Calculated properties

Task: estimate the r2SCAN+D3(BJ) result for a sheet of Sn2S3Se in Cm (1 layer).
Answer: energy of cleavage 0.28 J m⁻²

Task: estimate the LDA result for a sheet of ScSbSe2Te in R3m, #160 (2 layers thick).
Answer: energy of cleavage 0.64 J m⁻²

Task: estimate the PBE+D3(BJ) result for a sheet of ScSbSeTe2 in R3m, #160 (1-layer slab).
Answer: energy of cleavage 0.59 J m⁻²

Task: estimate the r2SCAN+D3(BJ) result for a sheet of GaInSSe in Cm, #8 (1-layer slab).
Answer: energy of cleavage 0.25 J m⁻²

Task: estimate the PET-OMat-S+D3(BJ) (machine-learned potential) result for a sheet of delta-gallium selenide in P63mc, #186 (4 layers thick).
Answer: energy of cleavage 0.31 J m⁻²

Q: What does PBE+D3(BJ) give for a sheet of ReSSe in P-3m1, #164 (3 layers thick)?
A: The energy of cleavage is 0.70 J m⁻².

Q: What does PBE+D3(BJ) give for a sheet of NbSSe in P63mc (1 layer)?
A: The energy of cleavage is 0.54 J m⁻².

Q: What does optB88-vdW give for a sheet of HfWSe4 in Cm, #8 (1-layer slab)?
A: The energy of cleavage is 0.41 J m⁻².

Q: What does PET-OMat-S+D3(BJ) (machine-learned potential) give for a sheet of BiSbS3 in Cm, #8 (2 layers thick)?
A: The energy of cleavage is 0.32 J m⁻².

Q: What does r2SCAN+D3(BJ) give for a sheet of ZrSSe in P3m1, #156 (3 layers thick)?
A: The energy of cleavage is 0.36 J m⁻².

Q: What does PBE+D3(BJ) give for a sheet of Hf2TiSe6 in R-3 (1 layer)?
A: The energy of cleavage is 0.47 J m⁻².

Task: estimate the PET-MAD-S 1.6+D3(BJ) (machine-learned potential) result for a sheet of MoWSe2Te2 in Pmn21, #31 (3 layers thick).
Answer: energy of cleavage 0.48 J m⁻²

Task: estimate the PBE+D3(BJ) result for a sheet of Sb2SeTe2 in Pm, #6 (3 layers thick).
Answer: energy of cleavage 0.42 J m⁻²

Q: What does rev-vdW-DF2 give for a sheet of FeOCl in Pmmn (2 layers)?
A: The energy of cleavage is 0.23 J m⁻².

Q: What does PBE+D3(BJ) give for a sheet of cerium tritelluride in Cmcm, #63 (1-layer slab)?
A: The energy of cleavage is 0.53 J m⁻².

Q: What does PET-MAD-S 1.6+D3(BJ) (machine-learned potential) give for a sheet of MoSSe in P63mc, #186 (2 layers thick)?
A: The energy of cleavage is 0.48 J m⁻².